Sc2ZrGe3 (space group Cmcm) was studied in r²SCAN, where its rigidity modulus equals 65 GPa and its Young modulus equals 163 GPa.